Computed values

## Mn2 N3 (Cmc2_1)
r2SCAN results
density ρ: 3.73 g/cm^3
signed distance to the hull of all other phases (positive above): 497 meV atom⁻¹
cohesive energy of the solid: 4.14 eV/atom
D(E_F): 0.31 per eV per atom